First-principles data

ZrWO5 (space group I4mm) by r2SCAN+rVV10 => formation energy -2.73 eV per atom
WSSe, atomically thin sheet by DFT (PBEsol) (remark: doubtful) => work function 4.87 eV